Calculated properties

r2SCAN with spin-orbit coupling gives BaAu3Ge [I4mm] a mean spin splitting at the Fermi level in r2SCAN of 169 meV.
r2SCAN+rVV10 gives Sc2SnSe4 [Pnma] a density of 5.14 g/cm³, an energy above competing phases of 33 meV/atom and a cohesive energy of 4.76 eV/atom.
HSE06 predicts that Mg2SnO4 [R3m, no. 160] has a computed band gap of 2.7 eV.
r2SCAN gives CsTaF6 [R-3] a density of 4.89 g/cm³.
r2SCAN predicts that CaHgOBr2 [P21/m, no. 11] has a net magnetic moment of 0.0 μB per atom.
r2SCAN gives KBa [P-3m1, no. 164] a formation energy of 0.0 eV per atom.
PBEsol predicts that K2Au3Tl [P63/mmc, no. 194] has a formation energy of -0.2 eV per atom.
DD-r2SCANH with spin-orbit coupling gives LiInS2 [Pmc21, no. 26] an excess of the least direct gap over the band gap by DD-r2SCANH of 0.00 eV.